Calculated properties

When the Σ39 (752)[-111] symmetric tilt grain boundary in fcc Rh is calculated with GGA-PBEsol (remark: not checked against measurements), the work of separation (W$_{sep}$) is 4.11 J/m2. When the Σ59 (3 3 10)[1-10] symmetric tilt grain boundary in bcc Nb is calculated with RPBE (remark: not checked against measurements; may depend on the cell's size), the work of separation (W$_{sep}$) is 3.27 J/m2. We ran GGA-PBEsol on the bcc Mo(110) / 7.1 O atoms per nm² / bcc W(110) junction (listed from the bottom up, strained by up to 0.3%, close-packed rows parallel) (remark: the same calculation in r2SCAN missed its lab check; an idealized interface; the parted faces rebuild) and found that its separation energy per unit area at the weakest plane is 3.38 J/m2. When the Σ27 (115)[1-10] symmetric tilt grain boundary in diamond-cubic Ge is calculated with GGA-PBEsol (remark: not checked against measurements), the work of separation (W$_{sep}$) is 1.66 J/m2. We ran r²SCAN on the Σ3 (112)[1-10] symmetric tilt grain boundary in fluorite CoSi2 (remark: not checked against measurements; may include another fault beside the boundary; a lower structure may exist) and found that its work of separation (W$_{sep}$) is 3.52 J/m2. When the Σ39 (752)[-111] symmetric tilt grain boundary in fcc Cu is calculated with r²SCAN (remark: not checked against measurements), the work of separation (W$_{sep}$) is 2.78 J/m2. We ran RPBE on the (31-41) twin boundary of TaN in its WC-type structure (remark: not checked against measurements) and found that its work of separation (W$_{sep}$) is 2.71 J/m2. We ran RPBE on the Σ37 (750)[001] symmetric tilt grain boundary in bcc W (remark: not checked against measurements) and found that its work of separation (W$_{sep}$) is 4.66 J/m2. We ran r²SCAN on the (31-44) twin boundary of WC (WC structure) (remark: not checked against measurements) and found that its work of separation (W$_{sep}$) is 4.50 J/m2. When fcc Al Σ3 (33-1)/(1 1 13) [1-10] asymmetric tilt grain boundary is calculated with r²SCAN (remark: not checked against measurements; a lower structure may exist; the cut leaves faces that lie above the crystal's plain ones), the work of separation (W$_{sep}$) is 1.86 J/m2. When the (21-31) twin boundary of MoP in its WC-type structure is calculated with r²SCAN (remark: not checked against measurements), the work of separation (W$_{sep}$) is 3.20 J/m2. When fcc Ir Σ3 (55-7)/(-1-13) [1-10] asymmetric tilt grain boundary is calculated with GGA-PBEsol (remark: not checked against measurements), the work of separation (W$_{sep}$) is 4.77 J/m2. We ran r²SCAN on the Σ3 [1-10] (22-1)/(001) asymmetrical tilt grain boundary in bcc tantalum (remark: not checked against measurements) and found that its work of separation (W$_{sep}$) is 4.63 J/m2. When the Σ3 (110)/(114) asymmetric tilt grain boundary about [1-10] in NiAl (CsCl structure) is calculated with r²SCAN (remark: not checked against measurements), the work of separation (W$_{sep}$) is 3.52 J/m2. We ran r²SCAN on the Σ17 (530)/[001] symmetric tilt GB in B1-TiN (remark: not checked against measurements) and found that its work of separation (W$_{sep}$) is 2.32 J/m2. We ran GGA-PBEsol on a Σ33 symmetric tilt boundary with boundary plane (714) and tilt axis [11-2] in CsCl-structured RhAl (remark: not checked against measurements) and found that its work of separation (W$_{sep}$) is 3.17 J/m2. We ran GGA-PBEsol on the hcp Ru(10-10) / 3.5 O atoms per nm² / hcp Ru(10-10) junction (listed from the bottom up, close-packed rows parallel) (remark: the same calculation in r2SCAN missed its lab check; an idealized interface) and found that its separation energy per unit area at the weakest plane is 5.29 J/m2. When the Σ5 (310)[001] symmetric tilt grain boundary in rock-salt MgO is calculated with HSE06 (remark: not checked against measurements), the work of separation (W$_{sep}$) is 1.39 J/m2. When the rutile TiO$_2$ (401)[010] symmetric tilt grain boundary is calculated with r²SCAN (remark: not checked against measurements; may depend on the cell's size; a lower structure may exist; the cut leaves faces that lie above the crystal's plain ones; the boundary is a wide layer), the work of separation (W$_{sep}$) is 1.38 J/m2. When the Σ41 (540)[001] symmetric tilt grain boundary in CsCl-type RuAl is calculated with RPBE (remark: not checked against measurements; a lower structure may exist; may depend on the cell's size), the work of separation (W$_{sep}$) is 3.13 J/m2. We ran GGA-PBEsol on the Σ5 (001) twist grain boundary in rock-salt ZrN (remark: not checked against measurements; the cut leaves faces that lie above the crystal's plain ones) and found that its work of separation (W$_{sep}$) is 1.65 J/m2. We ran r²SCAN on the Σ9 (114)[1-10] symmetric tilt grain boundary in fcc Ag (remark: not checked against measurements; a lower structure may exist; may depend on the cell's size) and found that its work of separation (W$_{sep}$) is 1.84 J/m2. When the Σ59 (553)[1-10] symmetric tilt grain boundary in rock-salt TiC is calculated with r²SCAN (remark: not checked against measurements), the work of separation (W$_{sep}$) is 5.12 J/m2. When the Σ13 coincidence site lattice (510)[001] symmetric tilt boundary in body-centred cubic Fe is calculated with RPBE (remark: not checked against measurements), the work of separation (W$_{sep}$) is 3.16 J/m2.